Computed values

bare Co(0001), surface Co atom (bonded to 9 Co, and to N and F of the adsorbate; 0.3 Å above the adsorbate-free surface's top heavy atom) beside reacted NF3 (split into N (on Co) and 3 × F (on Co)), coverage 1.19 per nm² by r2SCAN ΔSCF on r2SCAN+rVV10 geometries (remark: its lab check passed, but had no case like this; other products may be lower; about the mean of a spin-split line) → Co 2p3/2 core-level shift with respect to the substrate line -0.03 eV, initial-state part of BE(Co 2p3/2) − BE(substrate Co 2p3/2) 0.10 eV, relaxation contribution to the Co 2p3/2 chemical shift with respect to the substrate peak -0.13 eV